1. 2H delafossite CuCrO$_{2}$: r2SCAN+U electron effective mass 0.93 m0
2. Ac2O2Te (I4/mmm): r2SCAN+rVV10 electron effective mass 0.45 m0
3. Ac2ZnGeO6 (Fm-3m): DFT (r2SCAN) electron effective mass 0.30 m0
4. HfSnO$_{4}$ (Pnc2): DFT (r2SCAN) electron effective mass 0.46 m0
5. Cu$_{4}$SI$_{2}$ (C2): r2SCAN+D4 electron effective mass 0.33 m0
6. Zn$_{2}$P$_{2}$S$_{6}$ (C2/m): r2SCAN+rVV10 electron effective mass 0.35 m0
7. defect chalcopyrite HgGa2S4 (I-4): DFT (r2SCAN) electron effective mass 0.22 m0
8. K$_{2}$Mn$_{2}$AsP (P4mm): DFT (r2SCAN) electron effective mass 1.77 m0
9. scheelite-type LaAsO$_{4}$: DFT (r2SCAN) electron effective mass 1.14 m0
10. Rb$_{2}$AgPdCl$_{5}$ (Cmmm): DFT (r2SCAN) electron effective mass 1.78 m0
11. As$_{2}$Xe (P6$_{3}$/mmc): r2SCAN+D4 electron effective mass 0.16 m0
12. Na$_{2}$MgSnS$_{4}$ (P2/m): DFT (r2SCAN) electron effective mass 0.42 m0
13. AsTeI (C2/m): r2SCAN+rVV10 electron effective mass 0.25 m0
14. CaGa$_{2}$GeO$_{6}$ (P2$_{1}$/c): DFT (r2SCAN) electron effective mass 0.35 m0
15. β-CuI (P$\bar{3}$m1): DFT (r2SCAN) electron effective mass 0.26 m0 [expt.: CuI (F-43m): electron mass 0.33 m_e (weighted average over directions)]
16. Cu$_{3}$Ge$_{4}$Te$_{2}$I$_{7}$ (P3m1): DFT (r2SCAN) electron effective mass 0.69 m0